LDA predicts that a (001) slab of Co3Cu2 (space group Immm, No. 71) (18.2 Å film) has a workfunction of 4.60 eV.
r2SCAN+D3(BJ) predicts that a (100) slab of AlCu (space group C2/m, No. 12) (3.8 Å film) has a workfunction of 4.37 eV.
PBE gives a (10-10) slab of ZrTa2C3 (space group P-3m1, No. 164) (5.5 Å film) a workfunction of 4.64 eV.
PBE predicts that a (110) slab of MnCoPdNi (space group Pmm2, No. 25) (6.5 Å film) has a workfunction of 4.69 eV.
PBEsol gives a (010) slab of CoNiCu (space group Imm2, No. 44) (3.5 Å film) a workfunction of 4.92 eV.
LDA predicts that a two-dimensional (2D) nanosheet of 1T-platinum diselenide (3 layers) has a workfunction of 4.95 eV.
PBEsol gives a (001)-cut slab of MgO (magnesium oxide) (about 8 Å thick, with Ni for the outermost Mg) a workfunction of 4.66 eV.
r2SCAN gives a (001)-cut slab of NiS (nickel(II) sulfide) (about 14 Å thick, with O for the outermost S) (remark: doubtful) a workfunction of 5.37 eV.